cubic LiNbRuSi (lithium niobium ruthenium silicide) in F-43m by PBEsol (remark: doubtful: the gap is so narrow that the bands may be inverted) -> effective mass of electrons 0.30 m₀
MgCl2 (magnesium chloride), 2D form, +1% in-plane biaxial strain by LDA -> effective mass of electrons 0.38 m₀
monoclinic BaPbTiSe4 (barium lead titanium selenide) in P21/m by r2SCAN -> effective mass of electrons 0.70 m₀
orthorhombic SnMgSe2 (tin magnesium selenide) in Pmc21 by r2SCAN -> effective mass of electrons 0.65 m₀
monoclinic C6N6O3 in P21 by PBEsol+D3 -> effective mass of electrons 2.77 m₀
monoclinic C2H12B2N2 in P21/c by r2SCAN+D4+SOC (remark: doubtful) -> effective mass of electrons 1.26 m₀
orthorhombic MgBe3S3Se in Pmm2 by mBEEF (remark: doubtful) -> effective mass of electrons 0.41 m₀
orthorhombic CdAl2O4 (cadmium aluminum oxide) in Imma by HSE03 -> effective mass of electrons 0.32 m₀
tetragonal LiCd2GaSe4 (lithium cadmium gallium selenide) in I-42m by vdW-DF-C09 -> effective mass of electrons 0.14 m₀
monoclinic Cd3AsCl2Br in Pm by v2-sregTM -> effective mass of electrons 0.19 m₀
O1-NiO2 in P-3m1, -3% uniaxial strain along [0001] by HSE06+D3 -> effective mass of electrons 0.82 m₀
SiO2 in P6222 by GLLB-SC -> effective mass of electrons 0.57 m₀ [experimental value: SiO2 (amorphous): electron mass 0.5 m_e (film, tunnelling effective mass, thermally grown thin oxide, Fowler-Nordheim tunnelling)]